the reaction SiBrCl2* → SiBrCl* + Cl* on Si-terminated Mo5Si3(110)
functional: harmonic transition-state theory on optB88-vdW//rev-vdW-DF2
remark: the same calculation in rev-vdW-DF2 missed its lab check on barriers
log10(kf/s⁻¹) at 200 °C: 9.5
log10(kf/s⁻¹) at 300 °C: 10.1
log10(kf/s⁻¹) at 400 °C: 10.5
log10 of the reverse rate constant in s⁻¹ at 300 °C, per site at unit coverages: 2.4

a single Ni adatom on monolayer h-BN under 1.5% of biaxial tension
functional: transition-state theory on PBEsol
remark: the same calculation in r2SCAN+rVV10 missed its lab check on barriers; the prefactor is assumed, and may be tenfold off
surface-diffusion hop rate per path, lowest-barrier direction, 25 °C: 2.7e+07 s⁻¹
surface-diffusion hop rate per path, lowest-barrier direction, 100 °C: 4.1e+08 s⁻¹
surface-diffusion hop rate per path, lowest-barrier direction, 250 °C: 9.6e+09 s⁻¹
surface-diffusion hop rate per path, lowest-barrier direction, 400 °C: 5.9e+10 s⁻¹

silicon carbide (SiC) (P6₃mc, hexagonal), nitrogen interstitial at the 90-degree C-core basal-plane Shockley partial, 4H polytype, Burgers vector 1/3⟨1-100⟩, line along ⟨11-20⟩, glide plane (0001), core structure: glide set, with the single-period reconstruction, one defect per 12.3 Å of line
functional: DFT (r2SCAN)
remark: this method missed its lab check in Si; the core shifts or is rebuilt, so it depends on the defects' spacing
dislocation binding energy for a Fermi level 0.51 eV above the valence band maximum, positive if attractive: 6.72 eV
dislocation binding energy for a Fermi level 2.07 eV above the valence band maximum, positive if attractive: 5.36 eV

rutile GeO2 (P42/mnm), Pt on Ge's site
functional: DFT (r2SCAN)
remark: the spin is unsure
N_unpaired (q = +1): 1
N_unpaired (q = 0): 0.0
Pt local moment for q = +1 (PAW sphere): 0.35 μ_B

low-cristobalite SiO₂ (101) facet terminated by single silanols at 4.9/nm², surface O atom (bonded to Si, and to La of the adsorbate; level with the adsorbate-free surface's top heavy atom) beside the adsorbed product of the step O-La(C5H5)2* + O3 → O-La(C5H5)(C5H5O3)* (earlier: LaCp3 binds at O-H and loses Cp as CpH), θ = 0.61 nm⁻²
functional: r²SCAN+rVV10
remark: the product may have lower forms
r(O-Si): 1.58 Å
O(surface)-La(adsorbate) bond distance: 2.23 Å

monoclinic zirconia, Pb-for-Zr substitution (Pb_Zr), charge +1, spin 1/2, about C1 symmetry, nucleus: Zr with 7 O at 2.06 to 2.28 Å, 2.13 Å from the atom with the most spin
functional: DD-PBE0 on HSE06 geometries
remark: the isotropic part is numerically unsure by about 3 MHz; the isotropic part lacks core polarization
isotropic hyperfine parameter a for zirconium-91: 7.70 MHz

intermediate in the gas-phase ligand-exchange reaction W(CH₃)₆ + AlH₃ → WH(CH₃)₅ + AlH₂(CH₃), on the singlet surface, new bonds made with the old ones still present
functional: PW6B95-D3(BJ)//ωB97X-D3(BJ)
remark: not checked against measurements
ΔH(298 K) relative to separated reactants: -121.3 kJ/mol

amorphous In-Ga-Zn oxide (In:Ga:Zn = 1:1:2), O atom (neighbours Ga at 1.79 Å (which has 4 O), Ga at 1.80 Å (4 O)), defect-free, quenched sample 7, 1 eV broadening, energy scale calibrated to ZnO's measured peak
functional: r²SCAN with a full core hole
remark: not checked against measurements; a learned potential made the glass
O K-edge absorption cross section at the 1st of 2 peaks: 0.99 Mb
oxygen K-edge photoabsorption cross section at peak 2 of 2: 0.33 Mb

gaseous Ti(C5Me5)H3, name: trihydrido(pentamethylcyclopentadienyl)titanium
functional: PBE0-D3(BJ)//ωB97X-D3(BJ)
remark: not checked against measurements
vertical IE: 8.31 eV
first adiabatic ionization energy (cation relaxes to a rearranged structure): 7.00 eV
EA_vert: 0.52 eV
EA_ad: 0.98 eV
anion vertical detachment energy: 1.20 eV

indium gallium oxide (amorphous, 3 In per 1 Ga), O atom (bonded to 4 In; 3.55 Å from the defect) (the higher in coupling of 2 such) at interstitial H (charge +1; as a hydroxyl; nearest metals In at 2.4 Å, In at 2.4 Å, In at 2.8 Å, In at 2.9 Å and In at 2.9 Å)
functional: HSE06 on r²SCAN geometries
remark: such values missed their lab check; a learned potential made the glass
C_Q(¹⁷O): -1.55 MHz

MgO (Fm-3m), vacancy of Mg, net spin 3 μB at charge +1 and 2 μB at charge 0
functional: DD-r²SCAN
remark: such values missed their lab check
PL band width W(0 K) for electron capture by the +1 state: 0.67 eV

indium zinc oxide (amorphous, 1 In per 5 Zn), In atom (bonded to 6 O; 3.84 Å from the defect) at interstitial H (charge +1; as a hydroxyl; nearest metals Zn at 2.4 Å, Zn at 2.4 Å, Zn at 2.5 Å, Zn at 2.6 Å and Zn at 2.7 Å)
functional: DFT (r2SCAN)
remark: such values missed their lab check, which had only other elements; a learned potential made the glass; includes a lasting rearrangement of the glass
QCC C_Q for In-115: 79 MHz
quadrupolar asymmetry parameter ηQ: 0.68